Calculated properties

Task: estimate the MACE-MPA-0 (machine-learned potential) result for a neutral Sr vacancy (8-fold site) in Sr8In2P in P-1 (33-atom cell, from the pure elements).
Answer: formation energy 0.8 eV

Task: estimate the r2SCAN+SOC result for a neutral Sc vacancy in L12 ScIr3 in Pm-3m (32-atom cell, Sc-rich) (remark: doubtful: it includes the strain energy of another functional's geometry).
Answer: formation energy 4.8 eV

Q: What does optB88-vdW give for V_Al⁰ (site 2 of 3) in tetragonal Y-Ni-Al compound Y2NiAl8 in P4/mmm, no. 123 (33-site supercell, all Δμ = 0 relative to the elemental phases) (remark: doubtful: it includes the strain energy of another functional's geometry)?
A: The formation energy is 1.4 eV.

Q: What does optB88-vdW give for Hf_Ga⁰ in tetragonal Hf-In-Ga compound Hf4InGa in P4/mcc, no. 124 (24-site supercell, all Δμ = 0 relative to the elemental phases) (remark: doubtful: it includes the strain energy of another functional's geometry)?
A: The formation energy is 2.1 eV.

Q: What does DFT-PBEsol give for Mg_Zr⁰ (12-fold site) in trigonal Mg-Zr-Bi compound MgZr6Bi2 in P31m, no. 157 (27-site supercell, all Δμ = 0 relative to the elemental phases)?
A: The formation energy is 0.2 eV.

Task: estimate the r2SCAN+D3(BJ) result for a neutral Hg vacancy in Hg2SO4 in P2/c (28-atom cell, from the pure elements).
Answer: formation energy 2.4 eV

Task: estimate the hybrid DFT (HSE06) result for V_Al⁰ (site 3 of 3) in tetragonal Ir-Rh-Al compound IrRh4Al5 in P4/mmm, no. 123 (40-site supercell, all Δμ = 0 relative to the elemental phases) (remark: doubtful: it includes the strain energy of another functional's geometry).
Answer: formation energy 2.5 eV

Q: What does DFT (r2SCAN) give for V_C⁰ (site 2 of 5) in trigonal Nb2Si3C5 in P3m1, no. 156 (40-site supercell, all Δμ = 0 relative to the elemental phases)?
A: The formation energy is 2.0 eV.

Q: What does DFT (r2SCAN) give for Rh_i⁰ in cubic scandium rhodium boride (ScRh3B) in Pm-3m, no. 221 (35-site supercell, all Δμ = 0 relative to the elemental phases) (remark: doubtful)?
A: The formation energy is 3.3 eV.

Q: What does DFT (r2SCAN) give for V_N⁰ (site 5 of 6) in orthorhombic gallium aluminum nitride (GaAl5N6) in Amm2, no. 38 (48-site supercell, all Δμ = 0 relative to the elemental phases)?
A: The formation energy is 5.9 eV.

Q: What does hybrid DFT (HSE06) give for Cs_Rb⁰ (next to 4 As, 2 Cs, 4 Cu and 4 Rb) in monoclinic cesium rubidium copper arsenide (CsRb3Cu2As2) in Pm, no. 6 (32-site supercell, all Δμ = 0 relative to the elemental phases) (remark: doubtful: it includes the strain energy of another functional's geometry)?
A: The formation energy is 0.0 eV.

Q: What does DFT (r2SCAN) give for V_Cd⁰ in tetragonal lithium cadmium gallium sulfide (LiCd2GaS4) in I-42m, no. 121 (32-site supercell, all Δμ = 0 relative to the elemental phases)?
A: The formation energy is 4.6 eV.